[DFT (PBEsol)] tetragonal BiNi2Y5 (No. 140), -1.2% biaxial strain in the (001) plane: strain normal to the (001) plane = 1.963 %
[HSEsol] magnesium chloride, two-dimensional crystal: computed smallest direct gap = 7.437 eV
[DFT (PBEsol)] monoclinic MoWP2As2 (No. 8), +1% uniaxial strain along [001]: longest distance from W to its first shell of neighbours = 2.590 Å, mean transverse strain = -0.262 %
[DFT (PBE)] cubic perovskite VSrO3, at 12 GPa: elastic constant C44 = 127.7 GPa, Poisson's ratio (Hill average) = 0.262, longitudinal speed of sound in a polycrystal = 8.465 km/s, transverse speed of sound in a polycrystal = 4.806 km/s, elastic Debye temperature = 718.6 K